{"formula": "Ti2NbCu6Al3", "sg": "P4/mmm", "case": "-1% biaxial strain in the (001) plane", "xc": "PET-OMat-S (machine-learned potential)", "average volume per atom [Å3/atom]": 13.8}